Compound & Symmetry & Theory & Remark & Result & experiment \\
\hline
kesterite ZnAg2SiS4 & - & r2SCAN+rVV10 & - & lattice thermal conductivity along a at 300 K by the Boltzmann equation in r2SCAN 0.77 W/(m K); lattice thermal conductivity along b at 300 K by the Boltzmann equation in r2SCAN 0.77 W/(m K); lattice thermal conductivity along c at 300 K by the Boltzmann equation in r2SCAN 0.49 W/(m K); free path beyond which half of the heat is carried at 300 K by the Boltzmann equation in r2SCAN 4.4 nm; mean lattice thermal conductivity with one isotope of each element at 300 K by the Boltzmann equation in r2SCAN 0.68 W/(m K); share of the heat-carrying phonons' scattering that is by four-phonon collisions at 300 K by the Boltzmann equation in r2SCAN 33.9 % & - \\
Be2PbGeSb4 & I-4 & r²SCAN & without scattering by electrons; metallic, and in good metals electrons carry most of the heat; the lattice part leaves out scattering by electrons, so may be too high & lattice thermal conductivity along a at 300 K by the Boltzmann equation in r2SCAN 14.42 W/(m K); lattice thermal conductivity along b at 300 K by the Boltzmann equation in r2SCAN 14.42 W/(m K); lattice thermal conductivity along c at 300 K by the Boltzmann equation in r2SCAN 10.94 W/(m K); mean lattice thermal conductivity with one isotope of each element at 300 K by the Boltzmann equation in r2SCAN 13.46 W/(m K); lattice thermal conductivity in its best direction at 300 K by the Boltzmann equation in r2SCAN 14.42 W/(m K) & - \\
K4ZnAs2 & R-3m & r2SCAN+rVV10 & - & lattice thermal conductivity along a at 300 K by the Boltzmann equation in r2SCAN 1.43 W/(m K); lattice thermal conductivity along b at 300 K by the Boltzmann equation in r2SCAN 1.43 W/(m K); lattice thermal conductivity along c at 300 K by the Boltzmann equation in r2SCAN 1.15 W/(m K); free path beyond which half of the heat is carried at 300 K by the Boltzmann equation in r2SCAN 13.4 nm; mean lattice thermal conductivity with one isotope of each element at 300 K by the Boltzmann equation in r2SCAN 1.34 W/(m K); share of the heat-carrying phonons' scattering that is by four-phonon collisions at 300 K by the Boltzmann equation in r2SCAN 11.3 % & - \\
WTaKO6 & Ima2, #46 & r²SCAN & - & lattice thermal conductivity along a at 300 K by the Boltzmann equation in r2SCAN 1.86 W/(m K); lattice thermal conductivity along b at 300 K by the Boltzmann equation in r2SCAN 1.77 W/(m K); lattice thermal conductivity along c at 300 K by the Boltzmann equation in r2SCAN 1.55 W/(m K); free path beyond which half of the heat is carried at 300 K by the Boltzmann equation in r2SCAN 4.3 nm; mean lattice thermal conductivity with one isotope of each element at 300 K by the Boltzmann equation in r2SCAN 1.73 W/(m K); share of the heat-carrying phonons' scattering that is by four-phonon collisions at 300 K by the Boltzmann equation in r2SCAN 14.0 % & - \\
X2-Lu2SiO5 & - & r²SCAN & - & lattice thermal conductivity along a at 300 K by the Boltzmann equation in r2SCAN 3.65 W/(m K); lattice thermal conductivity along b at 300 K by the Boltzmann equation in r2SCAN 3.66 W/(m K); lattice thermal conductivity along c at 300 K by the Boltzmann equation in r2SCAN 3.38 W/(m K); free path beyond which half of the heat is carried at 300 K by the Boltzmann equation in r2SCAN 35.6 nm; mean lattice thermal conductivity with one isotope of each element at 300 K by the Boltzmann equation in r2SCAN 3.51 W/(m K); share of the heat-carrying phonons' scattering that is by four-phonon collisions at 300 K by the Boltzmann equation in r2SCAN 7.3 % & thermal conductivity 5.3 W/(m K) (monoclinic C, single crystal) \\
ordered Mg0.5Zn0.5SiP2 & I-4, #82 & r²SCAN & - & lattice thermal conductivity along a at 300 K by the Boltzmann equation in r2SCAN 19.36 W/(m K); lattice thermal conductivity along b at 300 K by the Boltzmann equation in r2SCAN 19.36 W/(m K); lattice thermal conductivity along c at 300 K by the Boltzmann equation in r2SCAN 19.50 W/(m K); free path beyond which half of the heat is carried at 300 K by the Boltzmann equation in r2SCAN 323.7 nm; mean lattice thermal conductivity with one isotope of each element at 300 K by the Boltzmann equation in r2SCAN 20.02 W/(m K); share of the heat-carrying phonons' scattering that is by four-phonon collisions at 300 K by the Boltzmann equation in r2SCAN 5.9 % & - \\
zircon (ZrSiO4) & - & r²SCAN & - & lattice thermal conductivity along a at 300 K by the Boltzmann equation in r2SCAN 20.21 W/(m K); lattice thermal conductivity along b at 300 K by the Boltzmann equation in r2SCAN 20.21 W/(m K); lattice thermal conductivity along c at 300 K by the Boltzmann equation in r2SCAN 24.08 W/(m K); free path beyond which half of the heat is carried at 300 K by the Boltzmann equation in r2SCAN 55.0 nm; mean lattice thermal conductivity with one isotope of each element at 300 K by the Boltzmann equation in r2SCAN 21.92 W/(m K); share of the heat-carrying phonons' scattering that is by four-phonon collisions at 300 K by the Boltzmann equation in r2SCAN 3.8 % & thermal conductivity 0.0401 W/(cm K) (zircon, single crystal, in the basal plane, 318.7 K, natural crystal with some impurity), thermal conductivity 4.05 W/(m K) (zircon, single crystal, along c, 311 K, natural mineral, high vacuum apparatus) \\
Rb2SeS2 & Cmc21, #36 & r2SCAN+rVV10 & - & lattice thermal conductivity along a at 300 K by the Boltzmann equation in r2SCAN 0.91 W/(m K); lattice thermal conductivity along b at 300 K by the Boltzmann equation in r2SCAN 0.82 W/(m K); lattice thermal conductivity along c at 300 K by the Boltzmann equation in r2SCAN 0.80 W/(m K); free path beyond which half of the heat is carried at 300 K by the Boltzmann equation in r2SCAN 15.0 nm; mean lattice thermal conductivity with one isotope of each element at 300 K by the Boltzmann equation in r2SCAN 0.85 W/(m K); share of the heat-carrying phonons' scattering that is by four-phonon collisions at 300 K by the Boltzmann equation in r2SCAN 10.8 % & - \\